DFT results

W_Hf near the interface of monolayer WS2 capped with amorphous HfO2, interface 1, depth 2.2 Å into a-HfO2, 7 oxygen neighbors; TASK (remark: one site in one model; one charge is only metastable; the defect moves or rebonds away from this site; not converged with the cell's size; its depth differs with its charge; the same calculation in HSE06 missed its lab check); transition level above valence band of monolayer WS2 (+1/0): 1.82 eV; transition level above valence band of monolayer WS2 (+1/-1): 1.80 eV